DFT results

At the DFT (r2SCAN) level, alpha-Pt$_{12}$Si$_{5}$ shows a calculated band gap of 0.0 eV.
At the DFT (r2SCAN) level, trigonal Mn-Ni-Sn compound MnNi$_{3}$Sn$_{2}$ (11-20) (No. 164) shows a work function of 4.5 eV.
According to DFT (r2SCAN), a neutral Ga vacancy in WMoGaB2 (Pmmn) (Ga-rich) has a formation energy of 0.0 eV.
According to r2SCAN+rVV10, the (10-10) surface of B14As3P11 (P3m1) has a surface energy of 1.7 J/m2.
According to DFT (r2SCAN), a neutral O vacancy in orthorhombic tin iridium oxide (SnIrO$_{4}$) (No. 65) (μ_O at the O-rich limit) has a formation energy of 3.6 eV.
According to DFT (r2SCAN), a (0001)-oriented surface of merenskyite (PdTe$_{2}$) has a surface energy of 0.2 J/m2.
According to DFT (r2SCAN), rhombohedral Fe-Co-Ga compound Fe$_{4}$CoGa$_{2}$ (No. 166) has a formation energy of -0.1 eV/atom.
According to DFT (r2SCAN), BaSi2O5 (Pnma) has a calculated least direct gap of 5.67 eV.
At the DFT (r2SCAN) level, Nd2O2Te (I4/mmm) shows a bulk modulus of 78 GPa.
According to DFT (r2SCAN), trigonal titanium gold nitride (Ti$_{2}$Au$_{2}$N) (No. 164) has a bulk modulus of 165 GPa.
At the DFT (r2SCAN) level, a (001)-oriented surface of orthorhombic tantalum niobium boride (TaNbB$_{2}$) (No. 31) shows a surface energy of 3.4 J/m2.
According to r2SCAN+rVV10, monoclinic AgMo$_{2}$(PO$_{4}$)$_{3}$ (11-1) (No. 15) has a surface energy of 0.9 J/m2.
At the DD-r2SCANH level, hexagonal Dy$_{2}$O$_{2}$S (No. 194) (remark: 4f levels left out) shows a calculated band gap of 4.6 eV.
According to DFT (r2SCAN), rhombohedral Ca$_{7}$Pb$_{2}$Ge$_{7}$F$_{48}$ (No. 146) has a formation energy of -3.2 eV/atom.
At the DFT (r2SCAN) level, monoclinic scandium zirconium carbide (Sc$_{5}$ZrC$_{4}$) (No. 12) shows a volume of 16 Å³/atom.
According to G0W0@r2SCAN (with r2SCAN's spin-orbit coupling added), Lu3O3(OH)Se (R-3m) has a calculated least direct gap by G0W0 with spin-orbit coupling of 3.52 eV and a calculated excess of the least direct gap over the band gap by G0W0 with spin-orbit coupling of 0.00 eV.
At the r2SCAN+rVV10 level, tetragonal Tl$_{2}$CN$_{2}$ (001) (No. 139) shows a surface energy of 0.3 J/m2.
According to DFT (r2SCAN), hexagonal Bi$_{2}$Si$_{3}$O$_{9}$ (No. 176) has a hole self-trapping energy of 0.31 eV and a depth of the self-trapped hole's level of 1.60 eV.
At the DFT (r2SCAN) level, hexagonal protactinium uranium tantalum carbide (Pa$_{2}$UTa$_{3}$C$_{6}$) (No. 193) shows a density of 13.74 g/cm³, an energy above competing phases of 48 meV/atom, a cohesive energy of 7.95 eV/atom and a states at Fermi level of 0.17 per eV per atom.
At the DFT (r2SCAN) level, tetragonal Mn-Fe-Co compound MnFeCo$_{2}$ (No. 123) shows a density of 8.27 g/cm³, an energy above competing phases of 15 meV/atom, a cohesive energy of 4.54 eV/atom and a states at Fermi level of 0.32 per eV per atom.
At the r2SCAN+rVV10 level, triclinic Ca$_{11}$CdW$_{2}$O$_{12}$F$_{12}$ (No. 1) shows a volume of 13 Å³/atom.
At the r2SCAN+rVV10 level, monoclinic K$_{2}$ZnZrSe$_{3}$S (No. 8) shows a formation energy of -1.4 eV/atom.
According to DFT (r2SCAN), rhombohedral Sc$_{4}$NbC$_{4}$Br (No. 166) has a bulk modulus of 142 GPa.
At the DFT (r2SCAN) level, monoclinic Ti$_{17}$Ta$_{3}$PtAu$_{11}$C$_{16}$ (No. 8) shows a calculated band gap of 0.0 eV.